formula  space group  functional  density of states within about 0.2 eV of the Fermi energy [states/eV per atom]  ΔE relative to the WC-type structure [meV per atom]
tungsten carbide  P6_3/mmc, hexagonal  MS1  0.267  215.2